Calculated properties

Task: estimate the RPBE//r2SCAN+rVV10 result for the reaction SiHCl3(g) + H* → SiHCl2* + HCl(g) (exchange with a surface group; the two bonds swap partners) at a surface Si atom on hydrogen-terminated Si(111) surface (cell area 1.15 nm²) (remark: not checked against measurements).
Answer: ΔE_ads of the pre-reaction complex (negative when bound) 0.15 eV, ΔE_rxn (separated reactants → separated products) 0.97 eV, relative energy of the adsorbed product state before desorption (separated reactants = 0) 1.01 eV and ΔE for desorption of the volatile product -0.04 eV

Q: What does r2SCAN+rVV10 give for the reaction O-H* + SiH4 → O-SiH3* + H2 (first ligand exchange) on hydroxylated α-cristobalite SiO2(101) with 4.9 single silanols per nm² (1.63 nm² supercell) (remark: not checked against measurements)?
A: The adsorption energy of the reactant before it reacts (negative values mean binding) is -0.22 eV, the ΔE_rxn from the separated reactants to the separated products is -0.89 eV, the energy change from separated reactants to products still adsorbed on the surface is -0.94 eV and the energy cost of desorbing the gaseous product from the surface is 0.05 eV.

Q: What does r2SCAN+rVV10 give for the reaction N-H* + SiH(NMe2)3 → N-Si(NMe2)3* + H2 (first ligand exchange) on β-Si3N4(0001) with 6.0 NH2 and 6.0 NH per nm² (1.50 nm² cell) (remark: not checked against measurements)?
A: The adsorption energy of the reactant before it reacts (negative values mean binding) is -0.63 eV, the ΔE_rxn from the separated reactants to the separated products is -0.71 eV and the energy change from separated reactants to products still adsorbed on the surface is -0.17 eV.

Q: What does rev-vdW-DF2//r2SCAN+rVV10 give for the reaction H(g) + CH3* → CH2* + H2(g) (abstraction by a radical) at a surface Si atom at a step's edge on otherwise H-terminated 4H-SiC(000-1) with bilayer steps (next to an H-covered Si atom, in-plane cell area 2.62 nm²) (remark: not checked against measurements)?
A: The adsorption energy of the reactant before it reacts (negative values mean binding) is -0.08 eV, the ΔE_rxn from the separated reactants to the separated products is -0.32 eV, the energy change from separated reactants to products still adsorbed on the surface is -0.37 eV and the energy cost of desorbing the gaseous product from the surface is 0.05 eV.